formula  system  functional  remark  free-surface segregation energy from a substitutional site in bulk MoSi2 (negative if bound) (solute on the SiC fracture surface) [eV]
Al_Si at the coincidence interface of tetragonal MoSi₂(110) with 3C-SiC(111) terminated by Si  one solute atom per 0.71 nm², matched at 4:9 surface cells, rotated by 0.1°, SiC strained by -2% and -2.3%  r²SCAN  not checked against measurements; an idealized interface, with no sites tried inside the SiC; includes a transfer of charge that parted faces wouldn't have  -0.01